DFT results

Within r²SCAN, an Al–C defect pair (Al_In–C_O) in bixbyite In₂O₃ in Ia3̄ (charge +2, on the In site with 6 O at 2.13 to 2.23 Å, atom: O with 1 C at 1.29 Å and 2 In at 2.26 to 2.40 Å, 1.3 Å from the defect) is found to have a Bader charge of O (ground state) of -1.29 e and a change in the Bader charge of O (from the perfect crystal) of 0.00 e.
An O atom (in Cl4MoO; bonded to Mo) of reacted MoOCl4 (split into Cl3MoO (on O) and Cl (on Hf)) on a-HfO₂ functionalized with OH at 6.7 groups/nm² (coverage 0.84 per nm²) was studied in r²SCAN on r²SCAN+rVV10 geometries (remark: one small patch, and a learned potential made the glass; other products may be lower), where its Bader charge of O (ground state) equals -0.71 e.
An O atom (in C2F3O2; bonded to C, and to Si of the surface) of reacted CF3COOH (split into C2F3O2 (on Si) and H (on O)) on dried amorphous SiO2, with strained, exposed Si and 1.4 free OH per nm² (coverage 0.69 per nm²) was studied in r²SCAN on r²SCAN+rVV10 geometries (remark: one small patch, and a learned potential made the glass; the surface is metastable, as it has a lower form; other products may be lower), where its Bader charge of O (ground state) equals -1.36 e, its Bader charge of O (with the core hole, counting its charge) equals -0.77 e and its adsorbate's gain of Bader electrons with the core hole (which overstates the charge transfer) equals 0.13.
An O atom (bonded to 2 H, and to Al of the surface; donating an H bond to O) of intact adsorbed H2O on clean amorphous Al₂O₃ (coverage 0.90 per nm²) was studied in r²SCAN on r²SCAN+rVV10 geometries (remark: one small patch, and a learned potential made the glass; at best metastable, as a reacted form is lower), where its Bader charge of O (ground state) equals -1.42 e, its Bader charge of O (with the core hole, counting its charge) equals -0.91 e and its adsorbate's gain of Bader electrons with the core hole (which overstates the charge transfer) equals 0.18.
An O atom (bonded to Mo; accepting an H bond from O) of intact adsorbed MoO2Cl2 on hydroxylated monoclinic ZrO2(-111), with 4.5 bridging OH per nm² (coverage 0.75 per nm²) was studied in r²SCAN on r²SCAN+rVV10 geometries (remark: a bond of the surface opens), where its Bader charge of O (ground state) equals -0.82 e, its Bader charge of O (with the core hole, counting its charge) equals -0.57 e and its adsorbate's gain of Bader electrons with the core hole (which overstates the charge transfer) equals 0.35.
Within r²SCAN, an Al–vacancy defect pair (Al_Zn–V_Zn) in InGaZnO₄ in P2/m (Ga and Zn ordered in rows, charge -1) is found to have a Bader charge of O (one atom 1.4 Å from the defect's centre) of -1.35 e, a Bader charge of O (one atom 1.5 Å from the defect's centre) of -1.42 e, a Bader charge of O (mean over 2 atoms 2.7 Å from the defect's centre, the lower in value of 2 sorts there) of -1.44 e, a Bader charge of O (mean over 2 atoms 2.7 Å from the defect's centre, the higher in value of 2 sorts there) of -1.27 e, a Bader charge of Ga (mean over 4 atoms 2.8 Å from the defect's centre) of 1.92 e and a Bader charge of O (one atom 3.3 Å from the defect's centre) of -1.39 e.
A surface O atom (bonded to H, and to B of the adsorbate; 1.6 Å above the adsorbate-free surface's top heavy atom) beside reacted BH3 (split into B (on Ir and O), 2 × H (on Ir) and OH (with O from the slab, with no bond to the surface)) on Ir(111), with a quarter layer of O in fcc hollows (2×2) (coverage 0.98 per nm²) was studied in r²SCAN on r²SCAN+rVV10 geometries (remark: other products may be lower), where its Bader charge of O (ground state) equals -1.47 e and its Bader charge of O (with the core hole, counting its charge) equals -0.91 e.
Within r²SCAN, interstitial H in HfSiO4 in I41/amd (charge -1, atom: O with 1 Si at 1.72 Å and 2 Hf at 2.12 to 2.25 Å, 3.3 Å from the defect) is found to have a Bader charge of O (ground state) of -1.45 e and a change in the Bader charge of O (from the perfect crystal) of 0.03 e.